CaCO, film with its surfaces parallel to the (100) planes, about 9 Å thick / DFT-LDA / average DOS within approximately ±0.2 eV of the Fermi level 0.538 states/eV per atom
Pb2SSe (R-3m), P substituting for S, 25% P / HSE06 hybrid DFT (remark: doubtful) / total spin moment m_s of the cell 0.000 Bohr magnetons / maximum spin magnetic moment on a single atom 0.000 Bohr magnetons
Ba2Pd4BiAs3 (No. 107) / r2SCAN meta-GGA / crystallographic density D_x 7.911 g cm⁻³ / mean nearest-neighbor separation 2.752 angstrom / lattice constant a 6.280 angstrom / lattice constant c 12.07 angstrom / average bond length from As to its 6 closest atoms 2.716 angstrom / average bond length from Bi to its 6 closest atoms 2.860 angstrom
BiSbSeS2 (R3m) / DFT-LDA (remark: doubtful: the gap is so narrow that the bands may be inverted) / electron effective mass 0.34 m₀
WMoS3Se (P3m1), Bi substituting for Mo, 11.1% Bi / PBE+D3(BJ) / lattice constant a 3.232 angstrom / lattice constant c 12.13 angstrom / average of the 6 shortest interatomic distances from the doping site 2.653 angstrom / atomic volume change ΔΩ/Ω_0 2.222 %
Pd (No. 225), (001) facet, 7.9 Å film / MEAM (force field) / surface energy 1.7 J/m2 [measured: Pd (fcc, Fm-3m): mean surface energy 2.1 J/m²]
SnO (No. 31), neutral O_i center, under +2.4% of biaxial strain in the (010) plane, 32-atom cell, Sn-rich / MACE-MPA-0 (machine-learned potential) (remark: doubtful: it includes the strain energy of another functional's geometry) / defect formation energy 1.3 eV
AlBN2 (No. 115) / GW (G0W0@PBE) / theoretical band gap 4.6 eV
Zr3O (No. 182) / GGA-PBEsol / average DOS within approximately ±0.4 eV of the Fermi level 0.691 states/eV per atom
α-AuSe (C2/m), S substituting for Se (site 1 of 2), 1 in 12 / r2SCAN+D3(BJ) / substitution energy E_sub -0.1 eV
PdZnAl4 (No. 97), (100) facet, 6.2 Å film / GGA-PBE / mean nearest-neighbor separation 2.554 angstrom / distance between the top and bottom atomic planes of the slab 4.780 angstrom / separation of the closest pair of atoms 2.546 angstrom
zinc-blende SiGe (No. 216), neutral Vac_Si center, 54-atom cell / GGA-PBE (remark: doubtful) / total spin moment m_s of the cell 0.245 Bohr magnetons / maximum spin magnetic moment on a single atom 0.010 Bohr magnetons
Ga3AlS6 (No. 146), Sn_Ga center (site 2 of 3), 1 in 9 / r2SCAN meta-GGA (remark: doubtful: the moment doesn't fit the electron count, so bands are partly filled on this k-mesh) / total spin moment m_s of the cell 0.749 Bohr magnetons / maximum spin magnetic moment on a single atom 0.165 Bohr magnetons
YAuH2O4 (Pm) / MACE-MPA-0 (machine-learned potential) / volume per atom 11 A^3/atom
Hg2Zn3S4Se (No. 160), (11-20) facet, 4.0 Å film / GGA-PBE (remark: doubtful: it includes the strain energy of another functional's geometry) / surface energy 0.2 J/m2
Y2BiO2 (No. 139), (100) facet, 5.8 Å film / DFT-LDA / vacuum work function 3.4 eV
2H-SiC (No. 186), (10-10) facet, 13.3 Å film, hydrogen-capped / HSE06@PBE / theoretical band gap 3.6 eV [measured: bulk SiC (2H, P63mc): band gap 3.2 eV]
AlCu (No. 166), (11-20) facet, 9.6 Å film / GGA-PBEsol / mean nearest-neighbor separation 2.535 angstrom / distance between the top and bottom atomic planes of the slab 8.307 angstrom / separation of the closest pair of atoms 2.436 angstrom
Ti3MoSi4 (No. 47), neutral Vac_Ti center (site 3 of 3), under -1.5% of biaxial strain in the (010) plane (on the ordered crystal's own axes), 32-atom cell / optB86b-vdW / average DOS within approximately ±0.4 eV of the Fermi level 0.591 states/eV per atom
MgSn2Br6 (No. 162) / GGA-PBEsol / lattice constant a 7.111 angstrom / lattice constant c 6.293 angstrom / crystallographic density D_x 4.466 g cm⁻³ / mean nearest-neighbor separation 2.753 angstrom / separation of the closest pair of atoms 2.695 angstrom
Zr4GeSb7 (No. 6), neutral Vac_Sb center (site 2 of 7), 24-atom cell / GGA-PBEsol / average DOS within approximately ±0.4 eV of the Fermi level 0.391 states/eV per atom
ScIn3C3 (No. 187) / r2SCAN meta-GGA / lattice constant a 3.804 angstrom / lattice constant c 9.988 angstrom / crystallographic density D_x 5.646 g cm⁻³ / mean nearest-neighbor separation 2.167 angstrom / separation of the closest pair of atoms 2.105 angstrom
Sb4Se5S (No. 31) / r2SCAN meta-GGA / electron effective mass 0.41 m₀
hexagonal La2O3 (P-3m1), (0001) surface, 12.1 Å film / DFT-LDA / E_vac − E_VBM 5.8 eV
inverse Heusler Mn2CoSi, neutral Vac_Mn center (next to 4 Mn and 4 Si), 32-atom cell / LAK / average DOS within approximately ±0.4 eV of the Fermi level 0.523 states/eV per atom / total spin moment m_s of the cell 61.91 Bohr magnetons / maximum spin magnetic moment on a single atom 3.558 Bohr magnetons
Ni2GeSi (No. 31), (100) facet, 6.8 Å film / GGA-PBE / mean nearest-neighbor separation 2.296 angstrom / distance between the top and bottom atomic planes of the slab 5.194 angstrom / separation of the closest pair of atoms 2.243 angstrom
zinc-blende CdO, (110) facet, 10.8 Å film / PBE+SOC (remark: doubtful: it includes the strain energy of another functional's geometry) / surface energy 0.9 J/m2 [measured: CdO (Fm-3m): mean surface energy 0.5 J/m² (rough surface enthalpy from heat of dissolution of powder, heat of solution calorimetry)]
MoAsI (R3m), sheet, 3 layers / PBE+D3(BJ) / cleavage energy 1.2 J/m2
BaPb2Zr2TiO9 (No. 156) / GGA-PBE / electron effective mass 0.99 m₀
Ag2Cd (No. 71), (001) facet, 9.0 Å film / GGA-PBE / vacuum work function 4.2 eV
ScIn2Al3Mg3O12 (No. 8) / r2SCAN meta-GGA / electron effective mass 0.38 m₀
Zr3S2Se4 (P-3m1), neutral Se-on-S antisite, 36-atom cell, from the pure elements / DFT-LDA (remark: doubtful: it includes the strain energy of another functional's geometry) / defect formation energy 0.5 eV